Calculated properties

We ran DFT-r2SCAN on the strontium palladium boride SrPd3B [Pm-3m] and found that its shortest Pd–B distance is 2.18 Å and its shortest Sr–Pd distance is 3.08 Å.
When C14H18ClNO3 [P-1] is calculated with r2SCAN+rVV10, the hole mass 4° off the a-axis is 7.8 m_e and the hole effective mass at 4° from the normal to the ab plane is 34 m_e.
We ran r2SCAN+rVV10 on C5H5F5O2Zn [P-1] and found that its formation energy is -0.95 eV/atom.
We ran r2SCAN+rVV10 on Ca3Te2Se [P-3m1] and found that its electron DOS mass mde is 0.98 m_e, its NC (300 K) is 2.4e+19 cm⁻³, its energy separation to the next conduction band is 1.43 eV, its hole effective mass mh* is 0.59 m_e, its effective hole mass for density of states calculations is 0.92 m_e and its effective density of states in the valence band at 300 K is 2.2e+19 cm⁻³.
We ran DFT-r2SCAN on intermetallic CoGaAl2 [Cmcm] and found that its ρ × λ (worst axis) is 35.3 ×10⁻¹⁶ Ω m².
We ran DFT-r2SCAN on Y2CBi [R-3m] and found that its abs(CQ) for Bi is 809 MHz and its highest nuclear quadrupole resonance frequency of bismuth is 135 MHz.
We ran r2SCAN+rVV10 on C16H28Cl2N4NiO8 [P-1] and found that its number of electrons in occupied 2p states per N atom is 3.6, its mean energy of the filled nitrogen 2p states measured from the valence band edge is -5.47 eV, its number of electrons in occupied 1s states per H atom is 0.6, its mean energy of the filled hydrogen 1s states measured from the valence band edge is -5.53 eV, its number of electrons in occupied 3d states per Ni atom is 8.5 and its mean energy of the filled nickel 3d states measured from the valence band edge is -1.03 eV.
When the yttrium ruthenium phosphide YRu4P3 [P4/mmm] is calculated with DFT-r2SCAN, the Y 4d contribution to N(EF) in states per eV per Y atom is 0.25, the Ru 4d contribution to N(EF) in states per eV per Ru atom is 0.78 and the P 3p contribution to N(EF) in states per eV per P atom is 0.11.